(0001) Bi8Se7 surface (space group P-3m1), outermost layer Se, subsurface Bi, Se, Bi, Se, Bi, Bi, Se, Bi, Se, Bi, Se, Se, Bi, Se, Bi, Se, Bi, Bi, Se, Bi, Se, Bi, Se, Bi, Bi, Se, Bi, Se, Bi, Se and Se
functional: r²SCAN+rVV10
electron work function: 5.0 eV

(11-20) Mg3Rh4Sb surface (space group R-3m), outermost layer Mg3Rh4Sb, subsurface Mg3Rh4Sb
functional: DFT-r2SCAN
electron work function: 4.3 eV

(10-10) CaPt3Ga2 surface (space group P6/mmm), outermost layer a half-occupied layer of Ga, subsurface CaPt
functional: DFT-r2SCAN
electron work function: 4.0 eV

(100) Sc3Ni4Ge4 surface (space group Immm), outermost layer Sc3Ni4Ge4, subsurface Sc3Ni4Ge4
functional: DFT-r2SCAN
electron work function: 4.3 eV

(100) antiperovskite Ti3InC surface, outermost layer Ti2C, subsurface TiIn
functional: DFT-r2SCAN
electron work function: 4.2 eV

(101) Ir5Sn7 surface (space group I4mm), outermost layer 2 Sn, subsurface Ir
functional: DFT-r2SCAN
electron work function: 4.5 eV

(100) Sc2NiCuGa4 surface (space group Amm2), outermost layer Ga, subsurface Ga and ScNi
functional: DFT-r2SCAN
electron work function: 4.3 eV

TiS (space group P-6m2), (10-11) surface, ending in S over Ti
functional: DFT-r2SCAN
electron work function: 3.9 eV

Sr4RhO6 (space group R-3c), (10-11) surface, ending in O over 2 Sr
functional: DFT-r2SCAN
electron work function: 2.6 eV

B2 YIn (space group Pm-3m), (100) surface, ending in Y over In
functional: DFT-r2SCAN
electron work function: 3.4 eV

TiCrAl6 (space group P4/mmm), (112) surface, ending in TiCrAl6 over TiCrAl6
functional: DFT-r2SCAN
electron work function: 4.3 eV

(101) CeAu4Cd2 surface (space group I4/mmm), outermost layer a half-occupied layer of Ce, subsurface Cd
functional: DFT-r2SCAN
electron work function: 3.4 eV

(10-10) CoNb4S8 surface (space group P63/mmc), outermost layer 2 Nb, subsurface 4 S
functional: DFT-r2SCAN
electron work function: 4.2 eV

(001) BaCu5AgP2 surface (space group P4/mmm), outermost layer a half-occupied layer of Ba, subsurface P
functional: DFT-r2SCAN
electron work function: 1.2 eV

(0001) LaRu3Si2 surface (space group P6/mmm), outermost layer LaSi2, subsurface 3 Ru
functional: DFT-r2SCAN
electron work function: 3.8 eV

(110) Pt2AuZn4 surface (space group Cmmm), outermost layer a half-occupied layer of Zn, subsurface Zn and Pt
functional: DFT-r2SCAN
electron work function: 4.5 eV